amorphous indium zinc oxide with an atomic In:Zn ratio of 5:1, O atom (bonded to 4 In; 2.50 Å from the defect) at an O vacancy holding one H (charge -1; as H on metal; the missing O was bonded to 4 In; nearest metals In at 2.0 Å, In at 2.2 Å, In at 2.3 Å, In at 2.4 Å and Zn at 3.3 Å)
functional: DFT-r2SCAN
remark: not checked against measurements; a learned potential made the glass; it may ionize in a larger cell; metals trap two of the electrons, and in HSE06 such forms are almost never as stable as charge +1; without the cell's charged background, about 0.2 eV higher per unit of positive charge; with the core hole its sign may differ
O 1s binding energy shift in the initial-state approximation, relative to the O mean in the pristine film: 0.12 eV
defect-induced initial-state shift in the O 1s binding energy of the same atom: -0.17 eV

dicobalt hexacarbonyl tert-butylacetylene adsorbed on bare In0.5Ga0.5As(110), non-dissociative adsorption, θ = 0.51 nm⁻²
functional: r2SCAN+rVV10
remark: the alloy is an ordered stand-in
net Bader charge of the adsorbate: -0.08 e
vacuum energy level shift on adsorption: -0.65 eV

InAl3As4 (P-43m), interstitial Pt, an ordered alloy, in the growth that favours it most, with chemical potentials relative to the elements of -1.24 eV for Pt
functional: r2SCAN with HSE06 band edges
remark: a lower state may be missing; not checked against measurements
formation energy in the +2 charge state with the Fermi level at the valence band maximum: 2.06 eV
formation energy in the +1 charge state with the Fermi level at the valence band maximum: 2.08 eV
formation energy in the 0 charge state with the Fermi level at the valence band maximum: 2.54 eV
formation energy in the -1 charge state with the Fermi level at the valence band maximum: 4.58 eV
formation energy in the -2 charge state with the Fermi level at the valence band maximum: 6.75 eV
defect formation energy with E_F halfway between the VBM and CBM: 2.54 eV

a-InGaZnO (In:Ga:Zn = 2:1:1), O atom (bonded to 1 In, 1 Ga and 1 Zn; 3.79 Å from the defect) at an O vacancy (charge +2; the missing O was bonded to 3 In and 1 Zn; nearest metals In at 2.2 Å, In at 2.4 Å, In at 2.4 Å, Zn at 2.9 Å and Ga at 3.5 Å)
functional: HSE06 on r2SCAN geometries
remark: such values missed their lab check; a learned potential made the glass; includes a lasting rearrangement of the glass
¹⁷O quadrupolar coupling constant C_Q: 4.64 MHz

the (50-51) twin boundary in WC-type TaN
functional: RPBE
remark: not checked against measurements; a lower structure may exist
work of separation, W_sep: 2.88 J m⁻²

cubic ordered Ga0.75Al0.25P (P-43m), interstitial molybdenum atom, ordered phase of the alloy
functional: r2SCAN with HSE06 band edges
remark: a lower state may be missing; a further charge may be stable
most positive thermodynamically stable charge state: 2 e
q_min (lowest stable charge state): 0.00 e

gaseous RhOCl, name: chlorooxorhodium
functional: G0W0@ωB97X-D3(BJ)//ωB97X-D3(BJ)
remark: not checked against measurements
ionisation energy of occupied level 13, counted from the highest, degenerate levels grouped: 15.0 eV
ionisation energy of occupied level 14, counted from the highest, degenerate levels grouped: 15.5 eV
ionisation energy of occupied level 15, counted from the highest, degenerate levels grouped: 16.0 eV
ionisation energy of occupied level 16, counted from the highest, degenerate levels grouped: 24.5 eV
ionisation energy of occupied level 17, counted from the highest, degenerate levels grouped: 28.8 eV
ionisation energy of occupied level 18, counted from the highest, degenerate levels grouped: 30.4 eV

ferroelectric orthorhombic hafnium dioxide, complex formed by a silicon atom occupying a hafnium lattice site and a tantalum atom occupying a hafnium lattice site, minimum-energy configuration at every charge state
functional: DD-r2SCAN
remark: not checked against measurements
relaxation volume in charge state -2 with the Fermi level at the valence band maximum: 6.3 Å³
trace of the relaxation volume tensor for q = -2, E_F at the CBM: 2.7 Å³